Simulation summary

When cleavage fracture on a (100) plane decorated with Rh_Mo substitutional defects in molybdenum (Mo) [No. 229] (2.52 Rh atoms/nm² (1 per 4 primitive surface cells), charge-neutral supercell, cleaved between atomic layers 1.58 Å apart) is calculated with PBEsol on rescaled r2SCAN geometries (remark: not checked against measurements; may be of another magnetic state), the rigid ΔW_sep per Rh atom (doped minus pure crystal) is -1.80 eV, the σ_max of the rigid traction–separation curve (estimated at the r²SCAN peak position) is 38.6 GPa and the relative change in peak traction compared with the pure crystal, estimated at the r2SCAN peak opening is -8.6 %.